{"formula": "transition state for the gas-phase protolysis reaction Co(CH₂CHCH₂)(CO)₃ + HI → CoI(CO)₃ + CH₃CHCH₂", "case": "on the singlet potential energy surface", "xc": "ωB97X-D3(BJ)", "abs(ν_imag) [cm⁻¹]": 1029, "length of the additional Co-H bond between the two reactants [angstrom]": 1.88, "Mayer bond order of the extra cobalt–hydrogen bond connecting the two reactant fragments": 0.20, "total Hirshfeld charge of the reactant 1 fragment [e]": 0.40}
{"formula": "transition state of the gas-phase protolysis Pt(MeCp)(CH3)2I + HI → Pt(MeCp)(CH3)I2 + CH4", "case": "step 1 of 2 on the singlet surface", "xc": "ωB97X-D3(BJ)", "abs(ν_imag) [cm⁻¹]": 1030, "length of the additional Pt-H bond between the two reactants [angstrom]": 1.93, "Mayer bond order of the extra platinum–hydrogen bond connecting the two reactant fragments": 0.16, "total Hirshfeld charge of the reactant 1 fragment [e]": 0.40}